compound, space group, theory, result
Ta2MoCN2, Amm2, r2SCAN, lattice constant a 2.891 Å; lattice constant b 9.144 Å; lattice constant c 5.170 Å; density 12.10 g/cm³; mean distance to the nearest neighbour 2.064 Å; shortest distance between two atoms 2.007 Å
Ga2Al2N3As, "Cm, monoclinic", PBE, lattice constant a 12.50 Å; lattice constant b 3.380 Å; lattice constant c 5.893 Å; density 4.663 g/cm³; mean distance to the nearest neighbour 2.013 Å; β of the conventional cell 117.4 °